First-principles data

Cu₄MgSn₂Sr (R-3m) was studied in SevenNet-l3i5 (machine-learned potential) (remark: without LO-TO splitting), where its highest optical phonon frequency at Γ equals 300 cm^-1.
Within GGA-PBEsol, Cr₃Rh₁₃ (Amm2) (4 GPa) is found to have a length of lattice vector a of 7.430 Å, a lattice constant b of 7.445 Å, a unit-cell parameter c of 7.505 Å, a ρ of 11.95 g cm⁻³, an average nearest-neighbor distance ⟨d_NN⟩ of 2.570 Å and a shortest Rh–neighbor distance in the first coordination shell of 2.531 Å.
PbSe₆Zn₅ (P3m1) was studied in SevenNet-0 (machine-learned potential), where its Hill shear modulus equals 13.89 GPa, its E_VRH equals 38.12 GPa, its stiffness matrix element C11 equals 75.63 GPa, its stiffness matrix element C12 equals 38.33 GPa, its stiffness matrix element C13 equals 32.20 GPa and its stiffness matrix element C33 equals 90.97 GPa.
RbAuCl₄ (rubidium tetrachloroaurate) (P2₁/c) was studied in r²SCAN, where its hole effective mass (harmonic mean over directions) equals 2.908 m0.